{"formula": "a-InGaZnO₄ (cooling rate 3 K/ps)", "case": "In atom (neighbours O at 2.03, 2.09, 2.20, 2.24 and 2.34 Å; nearest metal Zn at 2.88 Å; 2.65 Å from the defect) at interstitial H (charge +1; as a hydroxyl; nearest metals Zn at 2.5 Å, Zn at 2.6 Å, In at 2.7 Å, Zn at 2.9 Å and Zn at 3.0 Å)", "xc": "LAK ΔSCF on r2SCAN geometries", "remark": "not checked against measurements; a learned potential made the glass; without the cell's charged background, about 0.2 eV higher per unit of positive charge", "In 3d core-level binding energy shift relative to the In average in the defect-free film [eV]": 0.63}